r2SCAN gives MgZnO2 (Pmc21) with 6.25% of the Zn sites occupied by W (1.3×10²¹ cm⁻³) (ordered alloy, periodic array of neutral dopants, at the undoped r2SCAN lattice, site symmetry 1, no spin-orbit coupling) (remark: not checked against measurements; another form is close in energy, and other methods may prefer it) a mean energy of the second-lowest majority-spin tungsten d level in the conduction band above the valence band maximum of 4.70 eV, a lower band edge of the next-to-lowest majority-spin W d level inside the conduction band, above EV of 4.57 eV, a top of the second-lowest majority-spin W d-derived conduction-band level, measured from the valence band maximum of 4.96 eV, a filling of the second-lowest majority-channel W d resonance in the conduction band of 0.0 % and a W character of the second-lowest majority-spin W d resonance in the conduction band of 48 %.